Computed values

r2SCAN on HSE06 geometries predicts that F on O's site in θ-Al2O3 (space group C2/m) (charge 0, spin 1/2, on the O site with 3 Al at a mean 1.79 Å, about Cs symmetry, nucleus: Al with 3 O at 1.75 to 1.81 Å and 1 F at 1.97 Å, with the most spin, mean of 2 alike) (remark: this charge is never the stable one) has a quadrupole coupling eQVzz/h of ²⁷Al of 16.3 MHz and a net spin on the atom (in its Voronoi cell) of 0.284 electrons.